the gas-phase ligand exchange MoOCl4 + SiH2I2 → MoOCl3I + SiH2ClI | ωB97X-D3(BJ) | ΔS‡(298 K, 1 bar) relative to separated reactants on the singlet surface: -181.5 J/(mol K) | zero-point energy of the singlet transition state relative to the separated reactants: 2.9 kJ/mol
the gas-phase silylation Ni(CH2CHCH2)Cp + Si2H6 → Ni(SiH3)Cp + SiH3CH2CHCH2 | ωB97X-D3(BJ) | ΔS‡(298 K, 1 bar) from separated reactants on the triplet surface: -162.7 J/(mol K) | ZPE correction to ΔH‡ (triplet surface, relative to separated reactants): 6.1 kJ/mol